AgCuSn in Pmc2₁ / PET-OMat-S (machine-learned potential) / ΔHf 0.11 eV atom⁻¹
CaRhNiSn₂ in I4̄m2 / SOGGA / ΔHf -0.46 eV atom⁻¹
CuGeF₆ in P1̄ / HSE06 / ΔHf -2.30 eV atom⁻¹
MgScNi₄ in F4̄3m / MACE-MPA-0 (machine-learned potential) / ΔHf -0.42 eV atom⁻¹
Pt₂NiSi₆ in P3̄m1 / LDA / ΔHf -0.46 eV atom⁻¹
CuGa₂S₃Br in Cm / PBEsol / ΔHf -0.68 eV atom⁻¹
BaCd₂AgGe in I4mm / HSE06 (remark: doubtful: it includes the strain energy of another functional's geometry) / ΔHf -0.35 eV atom⁻¹
VWCo₂Sb₂ in P4̄m2 / MACE-MPA-0 (machine-learned potential) / ΔHf 0.10 eV atom⁻¹
SrCa₃Mg₂Se₆ in C2 / r2SCAN / ΔHf -2.00 eV atom⁻¹
Zn₂SnGeN₄ in I4̄ / r2SCAN / ΔHf -0.20 eV atom⁻¹
RbK₃In₄Pb₂Sn₂ in I4mm / PBEsol / ΔHf -0.22 eV atom⁻¹
Ba₂Ga₃Sn in Pmm2 / PET-OMat-S (machine-learned potential) / ΔHf -0.52 eV atom⁻¹
Ba₆ZrTe₃Se₅ in Fmm2 / MACE-MPA-0 (machine-learned potential) / ΔHf -1.76 eV atom⁻¹
Mg2Ge2As3P in C2 / LDA / ΔHf -0.25 eV atom⁻¹
Ba₂AlNbO₆ in Fm3̄m / HSE06 / ΔHf -3.09 eV atom⁻¹
Zr₃SSeTe₄ in P3m1 / rev-vdW-DF2 / ΔHf -1.14 eV atom⁻¹